First-principles data

4H-SiC, Mn atom occupying a C lattice site, Wyckoff 2a site, 4-fold coordinated by Si, mean neighbour distance 1.89 Å | DFT-r2SCAN | number of singly occupied orbitals in the +2 charge state: 3 | number of singly occupied orbitals in the +1 charge state: 2 | number of singly occupied orbitals in the 0 charge state: 1 | number of singly occupied orbitals in the -1 charge state: 0.0 | Mn site-projected magnetic moment inside the PAW augmentation sphere, defect charge +2: 2.58 Bohr magnetons | Mn site-projected magnetic moment inside the PAW augmentation sphere, defect charge +1: 1.91 Bohr magnetons
ordered Ga0.125Al0.875N (space group No. 8), iron substitutional on aluminum (FeAl), an ordered alloy, on the 2a site with 4 N neighbours at a mean 1.90 Å | DFT-r2SCAN | number of singly occupied orbitals in the +2 charge state: 3 | number of singly occupied orbitals in the +1 charge state: 4 | number of singly occupied orbitals in the 0 charge state: 5 | number of singly occupied orbitals in the -1 charge state: 4 | Fe site-projected magnetic moment inside the PAW augmentation sphere, defect charge +2: 2.70 Bohr magnetons | Fe site-projected magnetic moment inside the PAW augmentation sphere, defect charge +1: 3.38 Bohr magnetons
bixbyite In2O3 (space group No. 206), gold interstitial (Au_i) | DFT-r2SCAN (remark: the spin is unsure; a lower state may be missing) | number of singly occupied orbitals in the +4 charge state: 1 | number of singly occupied orbitals in the +2 charge state: 1 | number of singly occupied orbitals in the +1 charge state: 0.0 | Au site-projected magnetic moment inside the PAW augmentation sphere, defect charge +4: 0.26 Bohr magnetons | Au site-projected magnetic moment inside the PAW augmentation sphere, defect charge +2: 0.33 Bohr magnetons
monoclinic Ga2O3, potassium substitutional on gallium (KGa), on the 4i site with 6 O neighbours at a mean 2.00 Å | DFT-r2SCAN (remark: a lower state may be missing) | number of singly occupied orbitals in the -1 charge state: 1 | number of singly occupied orbitals in the -2 charge state: 0.0
α-Al2O3 (space group R-3c), N on O's site | DFT-r2SCAN (remark: the spin is unsure) | number of singly occupied orbitals in the +5 charge state: 0.0 | number of singly occupied orbitals in the +4 charge state: 1 | number of singly occupied orbitals in the +3 charge state: 0.0 | number of singly occupied orbitals in the +1 charge state: 2 | number of singly occupied orbitals in the 0 charge state: 1 | number of singly occupied orbitals in the -1 charge state: 0.0
rutile GeO2 (space group No. 136), molybdenum substitutional on germanium (MoGe) | DFT-r2SCAN (remark: the spin is unsure) | number of singly occupied orbitals in the +2 charge state: 0.0 | number of singly occupied orbitals in the +1 charge state: 1 | number of singly occupied orbitals in the 0 charge state: 2 | Mo site-projected magnetic moment inside the PAW augmentation sphere, defect charge +1: 0.90 Bohr magnetons | Mo site-projected magnetic moment inside the PAW augmentation sphere, defect charge 0: 1.68 Bohr magnetons
Si-I, cobalt interstitial (Co_i) | DFT-r2SCAN (remark: a lower state may be missing) | number of singly occupied orbitals in the +1 charge state: 2 | number of singly occupied orbitals in the 0 charge state: 1 | number of singly occupied orbitals in the -1 charge state: 0.0 | Co site-projected magnetic moment inside the PAW augmentation sphere, defect charge +1: 1.66 Bohr magnetons | Co site-projected magnetic moment inside the PAW augmentation sphere, defect charge 0: 1.01 Bohr magnetons
anatase TiO2 (space group I41/amd), Ga on Ti's site | DFT-r2SCAN | number of singly occupied orbitals in the +3 charge state: 0.0 | number of singly occupied orbitals in the +2 charge state: 1 | number of singly occupied orbitals in the +1 charge state: 0.0 | number of singly occupied orbitals in the -1 charge state: 0.0
2H-WS2 (space group P63/mmc), Ge on S's site | r2SCAN+rVV10 (remark: the spin is unsure) | number of singly occupied orbitals in the 0 charge state: 2 | number of singly occupied orbitals in the -1 charge state: 1 | number of singly occupied orbitals in the -2 charge state: 0.0 | Ge site-projected magnetic moment inside the PAW augmentation sphere, defect charge 0: 0.40 Bohr magnetons | Ge site-projected magnetic moment inside the PAW augmentation sphere, defect charge -1: 0.27 Bohr magnetons
wurtzite GaN (space group No. 186), fluorine interstitial (F_i) | DFT-r2SCAN (remark: a lower state may be missing) | number of singly occupied orbitals in the +1 charge state: 0.0 | number of singly occupied orbitals in the 0 charge state: 1 | number of singly occupied orbitals in the -1 charge state: 0.0
WO3 (space group No. 14), boron substitutional on tungsten (BW) | DFT-r2SCAN | number of singly occupied orbitals in the +3 charge state: 0.0 | number of singly occupied orbitals in the +2 charge state: 1 | number of singly occupied orbitals in the +1 charge state: 0.0 | number of singly occupied orbitals in the -3 charge state: 0.0
α-Si3N4 (space group No. 159), hydrogen substitutional on nitrogen (HN), on the 2a site with 3 Si neighbours at a mean 1.73 Å | DFT-r2SCAN | number of singly occupied orbitals in the +2 charge state: 0.0 | number of singly occupied orbitals in the 0 charge state: 0.0 | number of singly occupied orbitals in the -1 charge state: 1 | number of singly occupied orbitals in the -2 charge state: 0.0 | number of singly occupied orbitals in the -4 charge state: 0.0 | H site-projected magnetic moment inside the PAW augmentation sphere, defect charge -1: 0.01 Bohr magnetons
2H-MoTe2, phosphorus substitutional on tellurium (PTe) | r2SCAN+rVV10 | number of singly occupied orbitals in the 0 charge state: 1 | number of singly occupied orbitals in the -1 charge state: 0.0 | P site-projected magnetic moment inside the PAW augmentation sphere, defect charge 0: 0.12 Bohr magnetons
ordered Hf0.5Zr0.5O2 (space group No. 4), carbon substitutional on hafnium (CHf), an ordered alloy | DFT-r2SCAN | number of singly occupied orbitals in the +4 charge state: 0.0 | number of singly occupied orbitals in the +3 charge state: 1 | number of singly occupied orbitals in the +1 charge state: 1 | number of singly occupied orbitals in the 0 charge state: 0.0 | number of singly occupied orbitals in the -2 charge state: 0.0 | number of singly occupied orbitals in the -3 charge state: 1
tetragonal rutile SnO2, potassium substitutional on tin (KSn) | DFT-r2SCAN | number of singly occupied orbitals in the -2 charge state: 1 | number of singly occupied orbitals in the -3 charge state: 0.0
Si2ON2 (space group Cmc21), interstitial P | DFT-r2SCAN (remark: the spin is unsure; a lower state may be missing) | number of singly occupied orbitals in the +3 charge state: 0.0 | number of singly occupied orbitals in the +2 charge state: 1 | number of singly occupied orbitals in the +1 charge state: 0.0 | number of singly occupied orbitals in the 0 charge state: 1 | number of singly occupied orbitals in the -1 charge state: 0.0 | number of singly occupied orbitals in the -3 charge state: 0.0